1. CdZnGe2O6 (R3): a calculation of effective masses (r²SCAN on HSE06's structure, without spin-orbit coupling) effective hole mass m_h* along the direction of smallest mass 2.49 m0, hole effective mass in the heaviest direction 6.12 m0, energy separation between the highest and second-highest valence bands at the VBM k-point 0.20 eV, smallest splitting between the lowest and next conduction bands near the conduction band minimum 3.85 eV, minimum energy spacing between the highest and second-highest valence bands near the band edge 0.03 eV, splitting between the spin-up and spin-down conduction band minima 0.00 eV